DFT results

Compound & Symmetry & Case & Theory & Surface formation energy [J/m²] \\
\hline
KLaTi2O6 & I-42m & (100) surface, 10.9 Å film & MACE-MPA-0 (machine-learned potential) & 0.7 \\
Ti₂Cu & I4/mmm & (001) surface plane, 5.3 Å film & r²SCAN & 2.8 \\